the nickel silicide Ni<sub>5</sub>Si (P-62m) (on the lattice of Cu5Si) was studied in mBEEF, where its DOS within ~0.2 eV of E<sub>F</sub> equals 1.424 states/eV per atom. NiPt3 (P4/nmm) (on the lattice of IrPt3) was studied in PBEsol, where its DOS within ~0.2 eV of E<sub>F</sub> equals 1.776 states/eV per atom, its spin polarisation in the vicinity of the Fermi level equals -26.57 % and its largest single-site spin moment (m<sub>max</sub>) equals 0.760 μ_B. Within r2SCAN-L, Hf<sub>5</sub>Ru<sub>3</sub> intermetallic (P4/mmm) is found to have a DOS within ~0.2 eV of E<sub>F</sub> of 0.691 states/eV per atom. Within r2SCAN, the tungsten vanadium carbide WV<sub>2</sub>C (Cmcm) (+3% uniaxial strain along [100]) is found to have a DOS within ~0.2 eV of E<sub>F</sub> of 0.449 states/eV per atom, a strain-induced change in total energy of 10.61 meV atom⁻¹ and a uniaxial stress (tension positive) of 10.05 GPa. Within r2SCAN, the hafnium niobium antimonide Hf<sub>2</sub>NbSb (Ama2) is found to have a DOS within ~0.2 eV of E<sub>F</sub> of 1.075 states/eV per atom. Within LAK, rock-salt CdTe (Fm-3m) (+0.75% biaxial strain in the (111) plane) is found to have a DOS within ~0.2 eV of E<sub>F</sub> of 0.433 states/eV per atom, an average electron speed at the Fermi level of 4.406 10⁵ m/s, a strain-induced change in total energy of 0.709 meV atom⁻¹ and an average of the two in-plane principal stresses (tension taken as positive) of 0.539 GPa. Within PBEsol+SOC, MgNbRh2 (Fm-3m) is found to have a DOS within ~0.2 eV of E<sub>F</sub> of 0.822 states/eV per atom. Within PBEsol, the vanadium tungsten silicide V<sub>2</sub>WSi<sub>6</sub> (C222) (+2% uniaxial strain along [001]) is found to have a DOS within ~0.2 eV of E<sub>F</sub> of 0.522 states/eV per atom, a strain-induced change in total energy of 6.390 meV atom⁻¹ and a uniaxial stress (tension positive) of 7.624 GPa.